{"formula": "m-hafnium dioxide", "case": "O-site F adjacent to Hf-site Sn, lowest-energy structure taken separately for each charge", "xc": "HSE06", "remark": "not checked against measurements", "lowest principal value of the elastic dipole tensor for q = -1, EF = E_VBM (positive = expansive) [eV]": 13.0, "P2 (principal elastic dipole components ordered P1 ≤ P2 ≤ P3, positive = expansive), q = -1, EF = E_VBM [eV]": 17.6, "largest elastic dipole eigenvalue at charge -1, Fermi energy at the valence-band maximum (positive if the lattice expands) [eV]": 23.1}
{"formula": "sapphire (aluminium oxide)", "case": "Al-site Bi, lowest-energy structure taken separately for each charge", "xc": "r2SCAN", "remark": "not checked against measurements", "P_min (q = 0), lowest principal value of the elastic dipole tensor Pij (P > 0 for expansion) [eV]": 18.5, "intermediate eigenvalue of the elastic dipole tensor in charge state 0 (positive for lattice expansion) [eV]": 32.0, "highest principal component of the elastic dipole tensor, P_max (charge state 0, positive for expansion of the host) [eV]": 32.0}
{"formula": "4H-SiC", "sg": "P63mc", "case": "O on C's site next to interstitial H, in its lowest form at each charge", "xc": "r2SCAN", "remark": "the pair may not be bound; not checked against measurements", "lowest principal value of the elastic dipole tensor for q = +3, EF = E_VBM (positive = expansive) [eV]": -5.9, "P2 (principal elastic dipole components ordered P1 ≤ P2 ≤ P3, positive = expansive), q = +3, EF = E_VBM [eV]": 4.1, "largest elastic dipole eigenvalue at charge +3, Fermi energy at the valence-band maximum (positive if the lattice expands) [eV]": 8.9}
{"formula": "wurtzite GaN", "sg": "P63mc", "case": "F on N's site next to F on N's site, in its lowest form at each charge", "xc": "HSE06", "remark": "not checked against measurements", "P_min (q = 0), lowest principal value of the elastic dipole tensor Pij (P > 0 for expansion) [eV]": 1.9, "intermediate eigenvalue of the elastic dipole tensor in charge state 0 (positive for lattice expansion) [eV]": 13.3, "highest principal component of the elastic dipole tensor, P_max (charge state 0, positive for expansion of the host) [eV]": 20.2}
{"formula": "diamond cubic Si", "sg": "Fd-3m", "case": "interstitial Si, in its lowest form at each charge", "xc": "r2SCAN", "P_min (q = 0), lowest principal value of the elastic dipole tensor Pij (P > 0 for expansion) [eV]": 2.4, "intermediate eigenvalue of the elastic dipole tensor in charge state 0 (positive for lattice expansion) [eV]": 5.7, "highest principal component of the elastic dipole tensor, P_max (charge state 0, positive for expansion of the host) [eV]": 14.0}
{"formula": "β-silicon nitride", "case": "N-site As, lowest-energy structure taken separately for each charge", "xc": "r2SCAN", "remark": "not checked against measurements", "P_min (q = 0), lowest principal value of the elastic dipole tensor Pij (P > 0 for expansion) [eV]": 6.3, "intermediate eigenvalue of the elastic dipole tensor in charge state 0 (positive for lattice expansion) [eV]": 22.8, "highest principal component of the elastic dipole tensor, P_max (charge state 0, positive for expansion of the host) [eV]": 32.0}
{"formula": "2H-aluminum nitride", "case": "Al-site Zn, lowest-energy structure taken separately for each charge", "xc": "HSE06", "remark": "not checked against measurements", "lowest principal value of the elastic dipole tensor for q = +1, EF = E_VBM (positive = expansive) [eV]": 0.8, "P2 (principal elastic dipole components ordered P1 ≤ P2 ≤ P3, positive = expansive), q = +1, EF = E_VBM [eV]": 6.6, "largest elastic dipole eigenvalue at charge +1, Fermi energy at the valence-band maximum (positive if the lattice expands) [eV]": 10.1}
{"formula": "baddeleyite (zirconium oxide)", "case": "Zr-site Si adjacent to a Zr monovacancy, at the lowest point of the migration energy curve", "xc": "r2SCAN", "remark": "a rival form or path lies close; not checked against measurements", "lowest principal value of the elastic dipole tensor for q = -4, EF = E_VBM (positive = expansive) [eV]": 4.2, "P2 (principal elastic dipole components ordered P1 ≤ P2 ≤ P3, positive = expansive), q = -4, EF = E_VBM [eV]": 5.9, "largest elastic dipole eigenvalue at charge -4, Fermi energy at the valence-band maximum (positive if the lattice expands) [eV]": 21.6}
{"formula": "zinc-blende SiGe", "sg": "F-43m", "case": "interstitial Fe, an ordered alloy, in its lowest form at each charge", "xc": "HSE06", "remark": "not checked against measurements", "lowest principal value of the elastic dipole tensor for q = +1, EF = E_VBM (positive = expansive) [eV]": 3.5, "P2 (principal elastic dipole components ordered P1 ≤ P2 ≤ P3, positive = expansive), q = +1, EF = E_VBM [eV]": 3.5, "largest elastic dipole eigenvalue at charge +1, Fermi energy at the valence-band maximum (positive if the lattice expands) [eV]": 4.7}
{"formula": "diamond-cubic germanium", "sg": "Fd-3m", "case": "substitutional Mg, lowest-energy structure taken separately for each charge", "xc": "HSE06", "lowest principal value of the elastic dipole tensor for q = -1, EF = E_VBM (positive = expansive) [eV]": 0.7, "P2 (principal elastic dipole components ordered P1 ≤ P2 ≤ P3, positive = expansive), q = -1, EF = E_VBM [eV]": 7.3, "largest elastic dipole eigenvalue at charge -1, Fermi energy at the valence-band maximum (positive if the lattice expands) [eV]": 7.3}
{"formula": "C", "sg": "Fd-3m", "case": "Se on C's site, in its lowest form at each charge", "xc": "HSE06", "P_min (q = 0), lowest principal value of the elastic dipole tensor Pij (P > 0 for expansion) [eV]": 14.3, "intermediate eigenvalue of the elastic dipole tensor in charge state 0 (positive for lattice expansion) [eV]": 49.4, "highest principal component of the elastic dipole tensor, P_max (charge state 0, positive for expansion of the host) [eV]": 49.4}
{"formula": "wurtzite ZnO", "sg": "P63mc", "case": "As on Zn's site, in its lowest form at each charge", "xc": "r2SCAN", "remark": "not checked against measurements", "lowest principal value of the elastic dipole tensor for q = +3, EF = E_VBM (positive = expansive) [eV]": 12.7, "P2 (principal elastic dipole components ordered P1 ≤ P2 ≤ P3, positive = expansive), q = +3, EF = E_VBM [eV]": 15.9, "largest elastic dipole eigenvalue at charge +3, Fermi energy at the valence-band maximum (positive if the lattice expands) [eV]": 15.9}
{"formula": "bixbyite indium sesquioxide", "sg": "Ia-3", "case": "In-site Ti adjacent to the O self-interstitial, lowest-energy structure taken separately for each charge", "xc": "r2SCAN", "remark": "the supercell may bias an open shell's anisotropy; not checked against measurements", "lowest principal value of the elastic dipole tensor for q = +2, EF = E_VBM (positive = expansive) [eV]": 0.8, "P2 (principal elastic dipole components ordered P1 ≤ P2 ≤ P3, positive = expansive), q = +2, EF = E_VBM [eV]": 2.3, "largest elastic dipole eigenvalue at charge +2, Fermi energy at the valence-band maximum (positive if the lattice expands) [eV]": 6.4}
{"formula": "InGaZnO4", "sg": "P2/m", "case": "Mn on Ga's site, with its cations ordered, in its lowest form at each charge", "xc": "HSE06", "remark": "the supercell may bias an open shell's anisotropy; not checked against measurements", "lowest principal value of the elastic dipole tensor for q = -1, EF = E_VBM (positive = expansive) [eV]": 3.1, "P2 (principal elastic dipole components ordered P1 ≤ P2 ≤ P3, positive = expansive), q = -1, EF = E_VBM [eV]": 6.2, "largest elastic dipole eigenvalue at charge -1, Fermi energy at the valence-band maximum (positive if the lattice expands) [eV]": 9.7}
{"formula": "C54 TiSi2", "sg": "Fddd", "case": "Ag on Ti's site", "xc": "RPBE", "remark": "not checked against measurements", "P_min, lowest principal value of the elastic dipole tensor Pij (P > 0 for expansion) [eV]": 1.4, "intermediate eigenvalue of the elastic dipole tensor (positive for lattice expansion) [eV]": 5.6, "largest eigenvalue of the defect force-dipole tensor (positive when the defect expands the lattice) [eV]": 5.8}
{"formula": "disilicon dinitride oxide (Si2N2O)", "sg": "Cmc2_1", "case": "N-site C, lowest-energy structure taken separately for each charge", "xc": "HSEsol", "remark": "not checked against measurements", "lowest principal value of the elastic dipole tensor for q = +1, EF = E_VBM (positive = expansive) [eV]": -0.6, "P2 (principal elastic dipole components ordered P1 ≤ P2 ≤ P3, positive = expansive), q = +1, EF = E_VBM [eV]": 1.0, "largest elastic dipole eigenvalue at charge +1, Fermi energy at the valence-band maximum (positive if the lattice expands) [eV]": 5.3}
{"formula": "ordered Hf0.5Zr0.5O2", "sg": "Pc", "case": "O-site F, alloy with ordered site occupancies, energetically preferred defect structure taken separately for each charge", "xc": "r2SCAN", "remark": "the supercell may bias an open shell's anisotropy; not checked against measurements", "P_min (q = 0), lowest principal value of the elastic dipole tensor Pij (P > 0 for expansion) [eV]": 0.7, "intermediate eigenvalue of the elastic dipole tensor in charge state 0 (positive for lattice expansion) [eV]": 2.7, "highest principal component of the elastic dipole tensor, P_max (charge state 0, positive for expansion of the host) [eV]": 7.7}
{"formula": "β-gallia", "sg": "C2/m", "case": "Ga-site Be, lowest-energy structure taken separately for each charge", "xc": "DD-r2SCAN", "remark": "the supercell may bias an open shell's anisotropy; not checked against measurements", "P_min (q = 0), lowest principal value of the elastic dipole tensor Pij (P > 0 for expansion) [eV]": -9.6, "intermediate eigenvalue of the elastic dipole tensor in charge state 0 (positive for lattice expansion) [eV]": -8.0, "highest principal component of the elastic dipole tensor, P_max (charge state 0, positive for expansion of the host) [eV]": -4.2}
{"formula": "fcc aluminum", "case": "Cu-vacancy complex, at the lowest point of the migration energy curve", "xc": "RPBE", "remark": "a rival form or path lies close; the same calculation in PBEsol missed its lab check", "P_min, lowest principal value of the elastic dipole tensor Pij (P > 0 for expansion) [eV]": -5.9, "intermediate eigenvalue of the elastic dipole tensor (positive for lattice expansion) [eV]": -4.6, "largest eigenvalue of the defect force-dipole tensor (positive when the defect expands the lattice) [eV]": -4.4}
{"formula": "α-quartz silicon dioxide", "case": "Si-site C adjacent to the O self-interstitial, lowest-energy structure taken separately for each charge", "xc": "DD-r2SCAN", "remark": "not checked against measurements", "P_min (q = 0), lowest principal value of the elastic dipole tensor Pij (P > 0 for expansion) [eV]": -9.6, "intermediate eigenvalue of the elastic dipole tensor in charge state 0 (positive for lattice expansion) [eV]": -5.4, "highest principal component of the elastic dipole tensor, P_max (charge state 0, positive for expansion of the host) [eV]": 10.6}